First-principles data

Calculations on WMoPt4 (P4/mmm, No. 123) with DFT (PBEsol) (remark: without LO-TO splitting) yield a maximum zone-center phonon frequency (no LO-TO splitting) of 241 cm⁻¹.

With DFT (PBEsol), we obtain for NbV2Mo (P4/mmm, No. 123) (remark: without LO-TO splitting) a maximum zone-center phonon frequency (no LO-TO splitting) of 283 cm⁻¹.

Calculations on Ti3IrCo2 (P-3m1, No. 164) with DFT (PBEsol) (remark: without LO-TO splitting) yield a maximum zone-center phonon frequency (no LO-TO splitting) of 283 cm⁻¹.

Calculations on Sc2FeC2 (C2/m, No. 12) with DFT (PBEsol) (remark: without LO-TO splitting) yield a maximum zone-center phonon frequency (no LO-TO splitting) of 753 cm⁻¹.

Calculations on CaAuInGa (Cmc21, No. 36) with PET-OMat-S (machine-learned potential) (remark: without LO-TO splitting) yield a maximum zone-center phonon frequency (no LO-TO splitting) of 179 cm⁻¹.

With DFT (PBEsol), we obtain for TiNbVSn (F-43m, No. 216) (remark: without LO-TO splitting) a maximum zone-center phonon frequency (no LO-TO splitting) of 267 cm⁻¹.

With DFT (PBEsol), we obtain for Ca2Ag6Zn (P-3m1) (remark: without LO-TO splitting) a maximum zone-center phonon frequency (no LO-TO splitting) of 208 cm⁻¹.

With DFT (PBEsol), we obtain for Hf5CoZn4 (P4/mmm, No. 123) (remark: without LO-TO splitting) a maximum zone-center phonon frequency (no LO-TO splitting) of 181 cm⁻¹.

Calculations on MgCd4S3Se2 (R3m, No. 160) with DFT (PBEsol) (remark: without LO-TO splitting) yield a maximum zone-center phonon frequency (no LO-TO splitting) of 355 cm⁻¹.

Calculations on TaIr2 (I41/amd, No. 141) with DFT (PBEsol) (remark: without LO-TO splitting) yield a maximum zone-center phonon frequency (no LO-TO splitting) of 203 cm⁻¹.

Calculations on Au3AgZn4 (R-3m, No. 166) with DFT (PBEsol) (remark: without LO-TO splitting) yield a maximum zone-center phonon frequency (no LO-TO splitting) of 164 cm⁻¹.

With PET-OMAD-S (machine-learned potential), we obtain for In3Al2N2P3 (Imm2, No. 44) (remark: without LO-TO splitting) a maximum zone-center phonon frequency (no LO-TO splitting) of 502 cm⁻¹.